Ir2SiZn (Fm-3m) was studied in DFT-r2SCAN, where its ΔEf equals -0.44 eV per atom.